Simulation summary

| Compound | Symmetry | System | Method | Distance from the Ca atom to its nearest neighbour, N (charge 0) [Å] | Displacement of the Ca atom from the lattice site (charge 0) [Å] | Distance from the Ca atom to its nearest neighbour, N (charge -1) [Å] | Displacement of the Ca atom from the lattice site (charge -1) [Å] |
|---|---|---|---|---|---|---|---|
| monoclinic indium aluminum nitride (InAl7N8) | Cm | Ca substitutional on Al, ordered alloy, Wyckoff position 2a, coordinated by 4 N at an average distance of 1.91 Å | r²SCAN | 2.22 | 0.10 | 2.23 | 0.04 |